Calculated properties

Crystal  System  Functional  Remark  Result
isolated neutral Sb–Re atom pair  vs. E$_{cm}$, classical scattering on the repulsive part of V(r), lowest state found  scalar-relativistic MP2  not checked against measurements  momentum-transfer cross section at 100 eV 5.64 Å²
an isolated pair of neutral Rb and Sn atoms  lowest electronic state found, classical scattering by the repulsive part of the potential, by centre-of-mass energy  scalar-relativistic MP2  not checked against measurements  momentum-transfer cross section at 100 eV 5.36 Å²; momentum-transfer cross section at 300 eV 3.27 Å²; momentum-transfer cross section at 1000 eV 1.82 Å²; momentum-transfer cross section at 3000 eV 0.951 Å²
an isolated pair of neutral Sr and Cs atoms  lowest electronic state found, classical scattering by the repulsive part of the potential, by centre-of-mass energy  scalar-relativistic CCSD(T)  not checked against measurements; less sure, as one determinant describes the pair poorly  momentum-transfer cross section at 3000 eV 1.01 Å²
isolated neutral C–Ne atom pair  vs. E$_{cm}$, classical scattering on the repulsive part of V(r), lowest state found  scalar-relativistic LDA  not checked against measurements  momentum-transfer cross section at 100 eV 1.33 Å²; momentum-transfer cross section at 300 eV 0.714 Å²; momentum-transfer cross section at 1000 eV 0.286 Å²; momentum-transfer cross section at 3000 eV 0.0951 Å²